DFT results

Q: What does vdW-DF2 give for HfZrO4 in Pmmn (+6.75% shear strain between [100] and [001]) (remark: doubtful)?
A: The hole mass (harmonic mean over directions) is 1.583 m_e.